Simulation summary

crystal; space group; system; method; remark; density of states within about 0.4 eV of the Fermi level [states/eV per atom]
V₂GaC; P6₃/mmc; substitutional Au on the vanadium site (Au_V), substitution level 1/16; BEEF-vdW; -; 0.628
Y₆As₃TeS₂; C2/m; neutral missing As atom (v_As) (site 2 of 2), 36 atoms/cell; SOGGA; -; 0.379
Mg₂NiIn₈; P4/mmm; neutral interstitial C atom (Cᵢ), 33 atoms/cell; DFT-r2SCAN; -; 0.391
HfZrCTe; P63mc; neutral Te-on-Hf antisite, 32-atom cell; HSEsol; -; 0.227
W₂Mo₂GeSi₇; Cm; neutral missing Si atom (v_Si) (next to 2 Mo, 5 Si and 3 W), 36 atoms/cell; DFT-r2SCAN; -; 0.308
TaTi₇Si₇Ge; Pm; neutral missing Si atom (v_Si) (site 3 of 7), 32 atoms/cell; MVS; -; 0.602
LaRh₂Cu₄; I4/mmm; substitutional Zr on the La site (Zr_La), substitution level 1/4; DFT-r2SCAN; -; 0.744
AlBiS₂; C2/m; -; OFR2; doubtful; 0.134